Computed values

formula & space group & system & functional & result \\
\hline
Ge1 Si1 Zr1 & F222, #22 & on the lattice of TiGeSi & r2SCAN+rVV10 & mean density of states in a window of roughly ±0.2 eV centred on E_F 0.278 states/eV per atom \\
CdTi4P4S & I4/mmm & at 4 GPa & PBEsol & mean density of states in a window of roughly ±0.2 eV centred on E_F 0.680 states/eV per atom \\
Co1 Ni1 Ru1 Si6 & P3m1, #156 & +5.4% shear strain between [1-100] and [11-20] & vdW-DF-cx & mean density of states in a window of roughly ±0.2 eV centred on E_F 0.372 states/eV per atom \\
Co1 Fe5 Mn1 & Cm, #8 & +1.5% biaxial strain in the (100) plane & PBE & mean density of states in a window of roughly ±0.2 eV centred on E_F 0.958 states/eV per atom; spin polarisation near the Fermi level 41.31 %; largest single-site spin moment (m_max) 2.476 Bohr magnetons; ΔE vs. the undeformed cell 5.977 meV/atom; half-trace of the in-plane stress tensor (compression negative) 5.250 GPa \\